First-principles data

| Formula | Space group | System | Method | Remark | Shortest Mo–As distance around Mo (×4) [Å] | Radial force constant k_r between Mo and each of its 4 nearest As neighbours [eV/Å²] |
|---|---|---|---|---|---|---|
| zinc-blende gallium arsenide | #216 | Mo at the Ga position, q = +1, spin state 2S = 2 | HSE06 hybrid DFT | from a small supercell, whose images affect the defect strongly | 2.47 | 8.6 |